Simulation summary

Task: estimate the LDA on r2SCAN+rVV10 geometries result for free-standing wz-GaN(0001) (bulk space group P6_3mc, thickness of 4 cation layers) (2×2 supercell, 3 OH⁻ adsorbed on the positive surface and as many H⁺ on the negative surface per 35 Å² cell) (remark: not checked against measurements; rough, as the bare film leaves this phase).
Answer: total-energy change per pair of compensating surface charges, relative to the bare film, with H₂O consumed (negative if favored) -3.224 eV

Task: estimate the HSE06 result for Al_Ga accompanied by added H near the interface of an a-SiO₂ layer on a-InGaZnO₄ (model #2) (4.1 Å from interface 1 on the amorphous InGaZnO₄ side) (remark: one site in one model).
Answer: net spin polarization N↑ − N↓ in charge state +1 0.00 Bohr magnetons

Task: estimate the scalar-relativistic PBE0 result for a free pair of neutral neon and tin atoms (lowest electronic state found, head-on collision, vs. center-of-mass energy) (remark: not checked against measurements).
Answer: distance of closest approach at 1000 eV 0.4978 Å and distance of closest approach at 3000 eV 0.3282 Å

Task: estimate the r2SCAN result for the point defect Re_Si in 4H-silicon carbide in P6₃mc, hexagonal (hexagonal Si site, spin moment 1 μB in charge state 0 and 0 μB in charge state -1) (remark: such barriers missed their lab check, and real ones can be far lower).
Answer: classical thermal barrier for electron capture from the 1D configuration-coordinate model, starting charge state 0 0.04 eV and Marcus barrier for conduction-band electron capture by the 0 charge state 0.04 eV

Q: What does r2SCAN give for an O atom (bonded to 3 In and 1 Zn; to 2 In and 2 Zn without the defect; 2.06 Å from the defect) at an O vacancy holding one H (charge -1; as H on metal; the missing O was bonded to 1 In, 1 Ga and 1 Zn; nearest metals Ga at 1.6 Å, In at 2.2 Å, Zn at 2.9 Å, In at 3.3 Å and In at 3.5 Å) in a-InGaZnO (In:Ga:Zn = 5:1:6) (remark: such values missed their lab check; a learned potential made the glass; it may ionize in a larger cell; metals trap two of the electrons, and in HSE06 such forms are almost never as stable as charge +1)?
A: The ¹⁷O quadrupolar coupling constant C_Q is -1.60 MHz and the electric field gradient asymmetry parameter is 0.39.

Q: What does r2SCAN+rVV10 give for the reaction Si-C + HF → Si-F + H-C of one molecule with one Si-C bond in amorphous hydrogenated silicon carbonitride (a-SiCN:H) containing 39 at.% hydrogen (Si₃₆N₂₂C₂₈H₅₄ model) (min. found across such bonds) (remark: barely checked against measurements; the glass is a bond-switching model; probably about 0.2 eV too low, to judge by coupled cluster on molecules)?
A: The transition state energy E_TS (referenced to the free gas and pristine glass) is 0.18 eV.

Q: What does transition-state theory with Eckart tunneling on PBE0-D3(BJ)//ωB97X-D3(BJ) give for the gas-phase reaction RuCp2 + SiH(NH2)3 → RuHCp + Si(NH2)3(cyclo[CHCHCHCHCH]) (second reactant: a molecular model of a hydride on nitride; surface modeled: silicon nitride) (remark: not checked against measurements; in ωB97M-V at 300 °C it's limited by the products' separation, so only an upper bound; another of the model's groups binds in the highest saddle, which may lie too low)?
A: The log10 k at 100 °C (high-pressure limit, k in cm³ molecule⁻¹ s⁻¹) is -54.2, the log10 k at 200 °C (high-pressure limit, k in cm³ molecule⁻¹ s⁻¹) is -44.1, the log10 k at 300 °C (high-pressure limit, k in cm³ molecule⁻¹ s⁻¹) is -37.5 and the log10 k at 400 °C (high-pressure limit, k in cm³ molecule⁻¹ s⁻¹) is -32.9.

Task: estimate the ωB97X-D3(BJ) result for gaseous GeH(NMe2) (name: (dimethylamido)hydridogermanium).
Answer: Hirshfeld charge on Ge 0.19 e, Hirshfeld charge on the terminal H atom bonded to the central Ge -0.11 e and Hirshfeld charge of the dimethylamido group -0.09 e